Calculated properties

mBEEF gives La2Co2O3S2 (I4/mmm, tetragonal) (remark: not the ground state) a density of states N(E) averaged over approximately EF ± 0.2 eV of 0.207 states/eV per atom, an electron spin polarization in an energy window around EF of -93.34 % and a largest local spin magnetic moment μ_spin of 2.538 μ_B.

r2SCAN predicts that CoN (F-43m) (at 6 GPa) has a density of states N(E) averaged over approximately EF ± 0.2 eV of 0.701 states/eV per atom and an average vF of 5.056 10⁵ m/s.

PBEsol predicts that ordered Sn0.375Ge0.25Si0.375 (P3m1, trigonal) has a density of states N(E) averaged over approximately EF ± 0.2 eV of 0.185 states/eV per atom.

HSE12s gives Ba2CaNbO6 (C2/m) a density of states N(E) averaged over approximately EF ± 0.2 eV of 0.762 states/eV per atom.

HISS gives LaYS2 (R-3m, rhombohedral) a density of states N(E) averaged over approximately EF ± 0.2 eV of 0.361 states/eV per atom and an average vF of 7.403 10⁵ m/s.

LDA predicts that TiSe3 (P21/m, monoclinic) (applied [010]–[100] shear of +3.6%) has a density of states N(E) averaged over approximately EF ± 0.2 eV of 0.190 states/eV per atom, a strain energy of 1.855 meV/atom and a shear stress σs of 0.841 GPa.

LDA (VWN) gives BaNi3Zn2 (P6/mmm, hexagonal) a density of states N(E) averaged over approximately EF ± 0.2 eV of 0.422 states/eV per atom.

SCAN+rVV10 predicts that ZrTe2 (R-3m) has a density of states N(E) averaged over approximately EF ± 0.2 eV of 0.239 states/eV per atom.

r2SCAN gives BaCd2Sb (P4mm, tetragonal) a density of states N(E) averaged over approximately EF ± 0.2 eV of 0.470 states/eV per atom, an average vF of 4.578 10⁵ m/s, a direction-averaged ωp of 3.105 eV, a ħω_p,ab of 3.234 eV, an intraband plasma energy for polarisation parallel to the c axis of 2.829 eV and a ⟨ρλ⟩ (orientational average) of 27.84 10⁻¹⁶ Ω m².

BLYP gives Zr2Ti2CoIrSi4 (C222, orthorhombic) a density of states N(E) averaged over approximately EF ± 0.2 eV of 0.782 states/eV per atom, an electron spin polarization in an energy window around EF of 3.88 % and a largest local spin magnetic moment μ_spin of 0.679 μ_B.

LDA (VWN) predicts that MoFe3Si2 (P4/mmm, tetragonal) has a density of states N(E) averaged over approximately EF ± 0.2 eV of 0.585 states/eV per atom.

HSE06 gives ordered W0.5Mo0.5Rh (I4/mmm, tetragonal) a density of states N(E) averaged over approximately EF ± 0.2 eV of 0.366 states/eV per atom and an average vF of 9.112 10⁵ m/s.

WC predicts that CaPdAgGa (R3m, rhombohedral) has a density of states N(E) averaged over approximately EF ± 0.2 eV of 0.487 states/eV per atom and an average vF of 7.134 10⁵ m/s.

HSE06 gives PtAl7 (C2/m, monoclinic) a density of states N(E) averaged over approximately EF ± 0.2 eV of 0.279 states/eV per atom.

WC predicts that Pt3Cd (Pm-3m) (+0.8% biaxial strain in the (001) plane) has a density of states N(E) averaged over approximately EF ± 0.2 eV of 0.929 states/eV per atom and an average vF of 4.270 10⁵ m/s.

r2SCAN+rVV10 predicts that In2AlP3 (P-3m1, trigonal) has a density of states N(E) averaged over approximately EF ± 0.2 eV of 0.437 states/eV per atom.

PBEsol+D3 gives AgAuS2 (C2/m, monoclinic) (+1% uniaxial strain parallel to [100]) a density of states N(E) averaged over approximately EF ± 0.2 eV of 0.126 states/eV per atom.

HSE06 predicts that Y2IrNi3 (R-3m) (on the lattice of Sc2IrNi3) has a density of states N(E) averaged over approximately EF ± 0.2 eV of 0.641 states/eV per atom.

r2SCAN+SOC predicts that MnSe2 (P63/mmc, hexagonal) (remark: not the ground state; doubtful) has a density of states N(E) averaged over approximately EF ± 0.2 eV of 0.323 states/eV per atom.

AM05 predicts that YNbN2 (P63/mmc, hexagonal) has a density of states N(E) averaged over approximately EF ± 0.2 eV of 0.021 states/eV per atom.

r2SCAN predicts that LaCuO3 (R-3c) (-1.2% uniaxial strain along [11-20]) has a density of states N(E) averaged over approximately EF ± 0.2 eV of 0.253 states/eV per atom, a strain energy of 0.599 meV/atom and a tension-positive uniaxial stress of -1.482 GPa.

HSE06 predicts that AgSn2Te3 (Immm) has a density of states N(E) averaged over approximately EF ± 0.2 eV of 0.328 states/eV per atom, an isotropic shear modulus μ (Hill approximation) of 18.53 GPa, an E_VRH of 49.45 GPa, a polycrystalline Poisson's ratio ν (Hill average) of 0.334, a polycrystalline longitudinal sound velocity of 3.273 km/s and a vt (polycrystal) of 1.633 km/s.

HSE06 predicts that Zr3Mg (Pmmm, orthorhombic) (using the Zr3Zn cell parameters) has a density of states N(E) averaged over approximately EF ± 0.2 eV of 0.742 states/eV per atom.

HSE06+D3(BJ) predicts that HfSeTe (P3m1, trigonal) has a density of states N(E) averaged over approximately EF ± 0.2 eV of 0.149 states/eV per atom.

HSEsol predicts that NbNiPt (C2/c, monoclinic) (under biaxial strain of +4.5% in the (001) plane, other dimensions fixed) has a density of states N(E) averaged over approximately EF ± 0.2 eV of 0.543 states/eV per atom, a strain energy of 95.22 meV/atom and a mean in-plane stress σ∥ (positive = tensile) of 21.37 GPa.

HSE06 predicts that MnPt2 (Immm, orthorhombic) (using the VPt2 cell parameters) has a density of states N(E) averaged over approximately EF ± 0.2 eV of 0.419 states/eV per atom, an electron spin polarization in an energy window around EF of -2.62 % and a largest local spin magnetic moment μ_spin of 4.273 μ_B.

r2SCAN gives Co2NbSi2 (I4/mmm) (+1.6% biaxial strain in the (100) plane) a density of states N(E) averaged over approximately EF ± 0.2 eV of 0.456 states/eV per atom, a strain energy of 7.793 meV/atom and a mean in-plane stress σ∥ (positive = tensile) of 6.055 GPa.

r2SCAN gives TaNiSi (F-43m) a density of states N(E) averaged over approximately EF ± 0.2 eV of 0.703 states/eV per atom, an average vF of 3.954 10⁵ m/s, a direction-averaged ωp of 4.735 eV and a ⟨ρλ⟩ (orientational average) of 9.473 10⁻¹⁶ Ω m².

PBEsol predicts that TiMoGe (P4/nmm, tetragonal) has a density of states N(E) averaged over approximately EF ± 0.2 eV of 0.858 states/eV per atom.

r2SCAN predicts that BeAg2SnTe4 (I-42m) has a density of states N(E) averaged over approximately EF ± 0.2 eV of 0.100 states/eV per atom.

OFR2 predicts that Cr2GaC (C2/m, monoclinic) has a density of states N(E) averaged over approximately EF ± 0.2 eV of 0.970 states/eV per atom, an average vF of 1.653 10⁵ m/s, an electron spin polarization in an energy window around EF of 53.45 % and a largest local spin magnetic moment μ_spin of 1.895 μ_B.

PBEsol gives Sc2Zn (I4/mmm, tetragonal) (using the Hf2Zn cell parameters) a density of states N(E) averaged over approximately EF ± 0.2 eV of 1.419 states/eV per atom, an average vF of 1.835 10⁵ m/s, a direction-averaged ωp of 2.796 eV, a ħω_p,ab of 2.745 eV, an intraband plasma energy for polarisation parallel to the c axis of 2.894 eV and a ⟨ρλ⟩ (orientational average) of 14.01 10⁻¹⁶ Ω m².